Calculated properties

optB88-vdW//rev-vdW-DF2 run on cyclo[CCCHCHCHCH]* + O* → cyclo[CCCCHCHCH]* + OH* on Rh(211) (remark: the same calculation in rev-vdW-DF2 missed its lab check) finished: energy barrier measured from the isolated adsorbed reactants = 1.59 eV
rev-vdW-DF2 run on the reaction NH3* + O* → NH2* + OH* on Ru(0001) precovered with 11.8 O per nm², 1.02 nm² cell (remark: this method missed its lab check on clean surfaces' barriers) finished: energy barrier measured from the isolated adsorbed reactants = 1.84 eV, reverse activation energy relative to the separately adsorbed products = 0.90 eV, ΔEa,app (covered − clean), with gas-phase reference states = 1.41 eV
r2SCAN+rVV10//rev-vdW-DF2 run on CCHCH2CHCCHCH2CO* + O* -> CCHCH2CHCCCH2CO* + OH* on Ir (111) (remark: the same calculation in rev-vdW-DF2 missed its lab check; the barrier may be too low, as DFT didn't follow the whole path) finished: energy barrier measured from the isolated adsorbed reactants = 1.51 eV
rev-vdW-DF2 run on MoOF4* + H* -> MoOF3* + HF* on Mo (110) (remark: this method missed its lab check; the saddle is only one stage's, and another may be higher; DFT didn't follow the whole path) finished: energy barrier measured from the isolated adsorbed reactants = 1.47 eV